First-principles data

At the HSE06 ΔSCF on r2SCAN geometries level, an In atom (with a share of the trapped electrons; neighbours O at 2.08, 2.26, 2.30 and 2.30 Å; nearest metal Zn at 2.89 Å; 1.92 Å from the defect) at an O vacancy (charge 0; the missing O was bonded to 2 In and 1 Zn; nearest metals In at 1.7 Å, Zn at 1.8 Å, In at 1.9 Å, In at 3.3 Å and Zn at 3.3 Å) in amorphous InGaZnO_x (In/Ga/Zn molar ratio 3/1/1) (remark: not checked against measurements; a learned potential made the glass; it may ionize in a larger cell; includes a lasting rearrangement of the glass) shows a core-level In 3d binding-energy shift (relative to its element's mean in the defect-free film) of -0.93 eV.
According to r2SCAN molecular dynamics, one impact of a neutral 15 eV Ar atom on Si(100)-(2×1) surface with all dimers doubly occupied by Br (one per dimer atom) (incident along the normal, aimed at a point 0.1 Å from the highest atom, which is Br, on a line that passes 0.10 Å from Br 2.1 Å above the top and 0.70 Å from Si at the top, slab at 0 K, depths below the host's highest atom, negative above it) (remark: one trajectory, not a mean) has a gain in potential energy (at 1.3 fs) of -0.01 eV, a gain in potential energy (at 8.9 fs) of 0.03 eV, a gain in potential energy (at 16.6 fs) of 0.64 eV, a gain in potential energy (at 24.8 fs) of 4.92 eV, a gain in potential energy (at 33 fs) of 10.77 eV and a gain in potential energy (at 48.1 fs) of 2.83 eV.
At the PW6B95-D3(BJ)//ωB97X-D3(BJ) level, the gas-phase reaction SiCl3(CH2CH2CH3) + Si(OCH3)(OSiH3)3 → SiCl2(OCH3)(CH2CH2CH3) + SiCl(OSiH3)3 (second reactant: a molecular model of a methoxy group; surface modeled: silica) (remark: not checked against measurements; part of the path wasn't followed, so the barrier may be higher) shows an activation enthalpy at 298 K (from separated reactants, singlet path) of 81.1 kJ/mol.
At the scalar-relativistic r2SCAN level, an isolated system of one neutral copper atom and one neutral iodine atom (lowest electronic state found, positive when I carries the partial positive charge) shows a dipole moment (0.7 Å apart) of -1.76 D, a dipole moment (0.8 Å apart) of -0.28 D, a dipole moment (0.9 Å apart) of 0.97 D, a dipole moment (1 Å apart) of 0.79 D, a dipole moment (1.1 Å apart) of 0.03 D and a dipole moment (1.2 Å apart) of -0.80 D.
According to LAK on r2SCAN geometries, an In atom (neighbours O at 2.11, 2.14, 2.16, 2.20 and 2.27 Å; nearest metal In at 3.22 Å; 4.95 Å from the defect) at an O vacancy (charge +1; the missing O was bonded to 1 In, 1 Ga and 2 Zn; nearest metals Ga at 1.9 Å, Zn at 2.2 Å, Zn at 2.3 Å, In at 2.4 Å and Zn at 3.3 Å) in glassy InGaZnO4 (remark: not checked against measurements; a learned potential made the glass; it may ionize in a larger cell; the isotropic part lacks core polarization; this form is never the stable one in HSE06) has an isotropic ¹¹⁵In hyperfine coupling of 170 MHz, a principal ¹¹⁵In hyperfine value (smallest in size) of 167 MHz, a principal ¹¹⁵In hyperfine value (middle in size) of 167 MHz and a principal ¹¹⁵In hyperfine value (largest in size) of 176 MHz.
At the ωB97M-V/C-PCM//B3LYP-D4 with no outer waters and a literature proton hydration energy level, the aqueous equilibrium [VO2(H3PO4)(H2O)3]⁺ ⇌ [VO2(H2PO4)(H2O)3] + H⁺ (ligand, in any protonation state: phosphate) (remark: the same calculation in ωB97M-V/SMD missed its lab check) shows a pKa at 25 °C of -7.7.
At the r2SCAN level, an extra Si atom in amorphous Ta4N (relaxed from the largest voids, mean over sites) (remark: not checked against measurements; a learned potential made the glass) shows a solution energy (against bulk Si) of -1.40 eV.
According to DD-PBE0 on HSE06 geometries, the V(Ga)–Ge(Ga) complex in beta-Ga2O3 (C2/m) (charge 0, spin 1, on the Ga site with 4 O at a mean 1.84 Å and the Ga site with 4 O at a mean 1.84 Å, about C2h symmetry, nucleus: Ga with 4 O at 1.83 to 1.88 Å, 3.25 Å from the atom with the most spin, mean of 4 alike) has a quadrupole coupling eQVzz/h of ⁶⁹Ga of 14.8 MHz and a net spin on the atom (in its Voronoi cell) of -0.001 electrons.
At the PBEsol level, Cl substituting for Al at the coincidence interface of NiAl(110) with bcc Ta(110) (Γ = 1/0.70 atoms/nm², 2:3 interface supercell, twisted by 0°, Ta lattice strained 0.1% and 0.1%) (remark: not checked against measurements; an idealized interface, with no sites tried inside the Ta) shows a segregation energy from a substitutional site in bulk NiAl (negative if bound) (most stable site) of -1.64 eV.
According to LAK on r2SCAN geometries, an In atom (neighbours O at 2.06, 2.12, 2.21, 2.23, 2.28 and 2.57 Å; nearest metal In at 3.18 Å; 4.34 Å from the defect) at an O vacancy (charge +1; the missing O was bonded to 4 In; nearest metals In at 2.0 Å, In at 2.3 Å, In at 2.4 Å, In at 2.6 Å and In at 3.7 Å) in amorphous InGaZnO_x (In/Ga/Zn molar ratio 5/1/3) (remark: not checked against measurements; a learned potential made the glass; it may ionize in a larger cell; the isotropic part lacks core polarization; this form is never the stable one in HSE06) has an isotropic ¹¹⁵In hyperfine coupling of 106 MHz, a principal ¹¹⁵In hyperfine value (smallest in size) of 104 MHz, a principal ¹¹⁵In hyperfine value (middle in size) of 104 MHz and a principal ¹¹⁵In hyperfine value (largest in size) of 109 MHz.
At the r2SCAN level, the CsCl-type RhAl(110) / CsCl-type IrAl(110) junction (listed from the bottom up, strained by up to 0.3%, close-packed rows parallel) (remark: an idealized interface) shows an interlayer spacing (between the lower RhAl and the upper IrAl) of 2.11 Å, a shortest Al-Al distance (between the lower RhAl and the upper IrAl) of 2.99 Å, a shortest Al-Ir distance (between the lower RhAl and the upper IrAl) of 2.59 Å, a shortest Rh-Al distance (between the lower RhAl and the upper IrAl) of 2.57 Å and a shortest Rh-Ir distance (between the lower RhAl and the upper IrAl) of 2.98 Å.
At the r2SCAN+rVV10 level, AlN (wurtzite), Hf content 6.25% of cation sites, compensating cation vacancies 2.08% of cation sites ((0001) monodomain film, in-plane biaxial strain -1%, a single quasi-random Al44Hf3N48 configuration) (remark: not checked against measurements) shows an elastic constant C11 of 386 GPa, an elastic constant C12 of 153 GPa, an elastic constant C13 of 112 GPa, an elastic constant C33 of 356 GPa and an elastic constant C44 of 107 GPa.
According to transition-state theory on ωB97M-V//r2SCAN+rVV10 with a CCSD(T) cluster correction, the reaction O-Mg(C5H5)* + H2O + H2O → O-Mg(OH)* + CpH + H2O (co-reactant's ligand exchange; following O-H* + MgCp2 → O-Mg(C5H5)* + CpH; the grafted Mg is bonded to one O and one OH of the surface) on low-cristobalite SiO2(101) with 4.9 single silanol groups per square nanometre (1.63 nm² surface cell) (remark: r2SCAN+rVV10 missed its lab check on barriers; the products lie above the transition state) has a log10 of the rate constant of crossing the barrier in s⁻¹ (from the adsorbed state, 100 °C) of -5.2, a log10 of the rate constant of crossing the barrier in s⁻¹ (from the adsorbed state, 200 °C) of -1.5, a log10 of the rate constant of crossing the barrier in s⁻¹ (from the adsorbed state, 300 °C) of 0.9 and a log10 of the rate constant of crossing the barrier in s⁻¹ (from the adsorbed state, 400 °C) of 2.6.
At the CCSD(T)//PBE0-D3(BJ) level, the gas-phase reaction SnF4 + NH3 → SnF3(NH2) + HF (remark: not checked against measurements; the saddle lies below the separated products; the reactants first form a complex; the barrier from the reactants' complex may be much higher) shows an activation enthalpy at 298 K (one step, from separated reactants) of -4.6 kJ/mol.
At the ωB97X-D3(BJ) level, the gas-phase abstraction Ni(tmeda)Cl2 + OH → Ni(CH3N(CH3)CH2CHN(CH3)CH3)Cl2 + H2O (tmeda: tetramethylethylenediamine) (remark: spin-contaminated) shows a reaction entropy at 298 K and 1 bar of 23.3 J/(mol K) and a zero-point contribution to the reaction enthalpy of -3.0 kJ/mol.
At the LAK ΔSCF on r2SCAN geometries level, an O atom (of a hydroxyl; neighbours Ga at 1.86 Å (which has 4 O), In at 2.13 Å (5 O); H at 0.973 Å; 0.97 Å from the defect) at interstitial H (charge +1; as a hydroxyl; nearest metals Ga at 2.3 Å, Zn at 2.7 Å, In at 2.7 Å, Ga at 2.9 Å and In at 2.9 Å) in amorphous InGaZnO_x (In/Ga/Zn molar ratio 1/3/2) (remark: a learned potential made the glass; without the cell's charged background, about 0.2 eV higher per unit of positive charge) shows a core-level O 1s binding-energy shift (relative to its element's mean in the defect-free film) of 2.09 eV.
At the HSE06 level, O vacancy in the vicinity of the a-InGaZnO4/a-HfO2 interface (5.2 Å from interface 2 in a-InGaZnO4, coordinated by 1 Ga and 2 In) (remark: one site in one model; one charge is only metastable; the glass itself may hold the carrier; includes a wider rearrangement of the stack; not converged with the cell's size; a lower structure may be missing; this method missed its lab check; includes rebonding) shows a mass-weighted displacement ΔQ between the charge states (+2/0) of 23.6 amu^½ Å.
According to CCSD(T)//PBE0-D3(BJ), the gas-phase reaction InMe2(iPr) → InHMe2 + propene (remark: not checked against measurements) has a reaction enthalpy at 298 K of 81.5 kJ/mol.
According to r2SCAN, the (10-12) TB in WC-type MoP has a radius of the largest interstitial hole, to the nearest nucleus of 2.06 Å.
At the B3LYP-D4/C-PCM level, the first intermediate in the aqueous cleavage of the Si-Si bond of SiH2F-SiH3 (a cluster model of silicon) by water (3 further explicit waters, in pure water, associative path; at this point: adduct) shows a Si-Si distance (bond to the leaving group) of 2.358 Å, a Si-O distance (new bond) of 1.869 Å and an angle between the new bond and the bond to the leaving group of 92 degrees.
According to ωB97X-D3(BJ), gaseous AlMe2(OMe)⁻ (doublet, anion of: methoxodimethylaluminium) (remark: the ion is at best metastable) has a zero-point energy of 3.028 eV.
At the rev-vdW-DF2 level, Rh(cyclo-C(CHCH3)CHCHCHCH)* → Rh* + cyclo-C(CHCH3)CHCHCHCH* on Rh(211) (remark: this method puts whole depositions too far uphill) shows a reaction energy (each species adsorbed separately) of 0.10 eV.
According to ωB97M-V//ωB97X-D3(BJ), the gas-phase dissociation GeH(GeH3)⁺ → GeH⁺ + GeH3 (remark: not checked against measurements) has a dissociation energy at 0 K of 1.80 eV.
At the r2SCAN level, WSi2 (I4/mmm) (structure type C11b, shear plane (110), shear direction [1-11], hydrostatic tension held at 2 GPa, other stresses relaxed, hydrostatic state taken as zero stress and strain) shows a distance between the W-Si neighbours that the load stretches most (at 0% shear strain) of 2.617 Å, a distance between the W-Si neighbours that the load stretches most (at 1.4% shear strain) of 2.629 Å, a distance between the W-Si neighbours that the load stretches most (at 3.5% shear strain) of 2.649 Å, a distance between the W-Si neighbours that the load stretches most (at 7% shear strain) of 2.685 Å, a distance between the W-Si neighbours that the load stretches most (at 10.5% shear strain) of 2.728 Å and a distance between the W-Si neighbours that the load stretches most (at 14% shear strain) of 2.778 Å.
According to HSE06 on r2SCAN+rVV10 geometries, the (010) 180° domain wall in orthorhombic Pca21 ZrO2 (tetragonal distortion pattern preserved, polar layers offset by half a unit cell, strain perpendicular to the polar axis of +3% along a and 0% along b) (remark: not checked against measurements) has a wall energy of 180 mJ/m².
According to transition-state theory on r2SCAN+rVV10 (no better than guessing on published processes), the initial uptake of tricarbonyl(2,3-dimethylbutadiene)ruthenium after the inhibitor pyridine (100 Pa; a full layer wherever it stays) on bare Cu(111) versus methylated amorphous SiO2 (a model of SiOCH), with 2.8 Si-CH3 and 1.4 OH per nm² (precursor at 10 Pa) (remark: this method missed its lab check on sticking probabilities; first steps on ideal surfaces, not a film's selectivity; one patch of a glass that a learned potential made; the slab may have a lower form; this approach missed its lab check on selectivity; uptake on Cu(111) may be too low; uptake on SiOCH may be too low) has a log10 of the uptake rate on Cu(111) over that on SiOCH (150 °C) of -26.8.
According to binary-encounter-Bethe (BEB) theory on Hartree-Fock orbitals with an ωB97M-V threshold, gaseous TaF5(py) (name: pentafluoro(pyridine)tantalum) (remark: not checked against measurements; Hartree-Fock's electronic state may differ from DFT's) has an electron-impact ionization rate coefficient (Maxwellian electrons, kT = 2 eV) of 1.3e-16 m³/s, an electron-impact ionization rate coefficient (Maxwellian electrons, kT = 3 eV) of 1.4e-15 m³/s, an electron-impact ionization rate coefficient (Maxwellian electrons, kT = 5 eV) of 1.2e-14 m³/s and an electron-impact ionization rate coefficient (Maxwellian electrons, kT = 10 eV) of 8.3e-14 m³/s.
At the rev-vdW-DF2 level, P_S point defect in suspended monolayer 1T-HfS2 (remark: a carrier spreads over the cell; one charge is never the lowest in HSE06 (negative U); such values missed their lab check) shows a transition level above valence band (+1/0) of 0.12 eV, a transition level below conduction band (+1/0) of 1.10 eV, a transition level relative to the vacuum level (+1/0) of -6.40 eV, a transition level above valence band (0/-1) of 0.29 eV, a transition level below conduction band (0/-1) of 0.93 eV and a transition level relative to the vacuum level (0/-1) of -6.23 eV.
At the a collision-limit estimate on r2SCAN-D4//PBE0-D3(BJ) with Lindemann falloff level, the gas-phase reaction Al(CH3)ClI → AlClI + CH3 (remark: not checked against measurements) shows a log10 of an upper bound on the rate constant in s⁻¹ (300 °C, in 100 Pa of N2) of -11.5.
At the LDA level, wurtzite AlN alloyed with Ca and Ge at 8.33% and 8.33% of the cation sites, respectively (cell and ions relaxed to zero stress, one Al40Ca4Ge4N48 SQS cell, single ferroelectric domain) (remark: not checked against measurements) shows a piezoelectric constant e33 of 1.57 C/m², a piezoelectric constant e31 of -0.60 C/m², a piezoelectric constant e15 of -0.42 C/m² and a piezoelectric constant e31,f of a clamped film of -1.16 C/m².
According to r2SCAN ΔSCF, a Hf atom (bonded to 6 O at 2.04 to 2.16 Å; 2.9 Å into the amorphous HfO2 from the electrode's outer plane) in a stack of amorphous HfO2 sandwiched between two Pt(111) electrodes (remark: atoms' shifts narrowly missed their lab check; one small model of the interface; the stack has a lower, rebuilt form; the shift's zero is unsure by a few tenths of an eV; the frozen core made Hf's shifts 21% too large in test molecules) has a core-level Hf 4f binding-energy shift (relative to the mean line 3 to 5.5 Å from the metal in the amorphous HfO2) of -0.62 eV.
At the HSE06 on r2SCAN geometries level, an O atom (bonded to 4 Zn at 1.93 to 2.15 Å) in amorphous InGaZnO_x (In/Ga/Zn molar ratio 1/3/6) (pristine, quenched model 4) (remark: such values missed their lab check; a learned potential made the glass; the sign means little, as η is near 1) shows a quadrupole coupling C_Q of ¹⁷O of 2.12 MHz.